DFT results

We ran PBEsol ΔSCF on r2SCAN+rVV10 geometries on a surface Ti atom (bonded to 5 N, and to C of the adsorbate; level with the adsorbate-free surface's top heavy atom; one of 2 alike) beside intact adsorbed hexafluorobutadiene on clean (100)-oriented TiN surface (at a coverage of 0.86/nm²) (remark: its lab check passed, but had no case like this; partly dissociated, with a bond stretched by over 18%; at best metastable, as a reacted form is lower) and found that its Ti 2p3/2 chemical shift referenced to the substrate's own Ti 2p3/2 line is 0.10 eV.

When a Ti atom (in Cl2HOTi; bonded to O and 2 Cl, and to 2 O of the surface) of the adsorbed product of the step O-TiCl3* + H2O → O-TiCl2(OH)* + HCl (earlier: TiCl4 binds at O-H and loses Cl as HCl) on hydroxylated anatase TiO2 (001) facet with 4.7 singly coordinated OH groups per nm² (at a coverage of 0.78/nm²) is calculated with PBEsol ΔSCF on r2SCAN+rVV10 geometries (remark: its lab check passed, but had no case like this; the real surface's full reconstruction is left out; the product may have lower forms; less sure, as electrons probably drifted into a level that the hole pulls down; less sure for a transition metal in a compound), the Ti 2p3/2 chemical shift referenced to the substrate's own Ti 2p3/2 line is 0.01 eV.

We ran r2SCAN ΔSCF on r2SCAN+rVV10 geometries on a surface Ti atom (bonded to 6 Si, and to O of the adsorbate; level with the adsorbate-free surface's top heavy atom) beside adsorbed atomic O on TiSi2(001) (Strukturbericht C54, clean surface) (at a coverage of 0.64/nm²) (remark: its lab check passed, but had no case like this; the thin slab distorts; the surface is metastable, as it has a lower form) and found that its Ti 2p3/2 chemical shift referenced to the substrate's own Ti 2p3/2 line is 0.76 eV, its initial-state term of ΔEB(Ti 2p3/2) relative to the substrate line is 0.96 eV and its Ti 2p3/2 final-state shift vs. the substrate line is -0.20 eV.